First-principles data

Q: What does DFT-PBEsol give for a 2-atom Ti cluster on Rh(111) (remark: the same calculation in r2SCAN+rVV10 missed its lab check; reactions weren't searched for, so a lower one may exist)?
A: The ΔE (surface-bond-breaking vs lowest-energy intact configuration) is -0.34 eV.

Task: estimate the DFT-r2SCAN result for an O vacancy near the interface of orthorhombic HfO₂(100) on amorphous Al₂O₃ (0.1 Å deep in the a-Al₂O₃ layer measured from interface 2, bonded to 2 Al and 2 Hf) (remark: one site in one model; a lower structure may be missing; the same calculation in HSE06 missed its lab check).
Answer: CTL (+2/0) relative to the o-HfO₂ VBM 3.48 eV